quartz (SiO2) (space group P3221, trigonal), sulfur–vacancy complex (SO–VSi), charge -1, spin 1/2, about C1 symmetry, nucleus: S with 1 O at 1.63 Å and 1 Si at 2.26 Å, part of the defect and with the most spin
functional: DD-PBE0 on HSE06 geometries
remark: this charge is never the stable one; the isotropic part lacks core polarization
isotropic ³³S hyperfine coupling a: 93.2 MHz
axial ³³S hyperfine coupling b (A∥ = a + 2b): 67.2 MHz